DFT results

LAK gives MgSr2P2 (Ibam, No. 72) a magnetic moment per atom of 0.0 μB/atom.
rev-vdW-DF2 gives TlPaOBr4 (C2/m) a magnetic moment per atom of 0.0 μB/atom.
r2SCAN+U predicts that FeBaF4 (I4/mcm, No. 140) has a magnetic moment per atom of 0.7 μB/atom.
r2SCAN+rVV10 gives K2Na2PdH4 (I4/mmm) a magnetic moment per atom of 0.0 μB/atom.
r2SCAN+U gives WMnF5 (I-4, No. 82) a magnetic moment per atom of 0.0 μB/atom.
r2SCAN meta-GGA gives Bi2GeTeO8 (P-1, No. 2) a magnetic moment per atom of 0.0 μB/atom.
r2SCAN meta-GGA gives Sr2GdAlO5 (Ima2) a magnetic moment per atom of 0.0 μB/atom.
r2SCAN+rVV10 predicts that Ba2AgSbO6 (I4/m, No. 87) has a magnetic moment per atom of 0.0 μB/atom.
r2SCAN meta-GGA gives GaZnPt (P4/nmm, No. 129) a magnetic moment per atom of 0.0 μB/atom.
r2SCAN meta-GGA gives AuPd2BaSb (P4/nmm, No. 129) a magnetic moment per atom of 0.0 μB/atom.
r2SCAN meta-GGA predicts that Ag2MgPm (R-3m, No. 166) (remark: 4f moments left out) has a magnetic moment per atom of 0.0 μB/atom.
DFT (PBE) gives Os2CaB2 (I4/mmm, No. 139) a magnetic moment per atom of 0.0 μB/atom.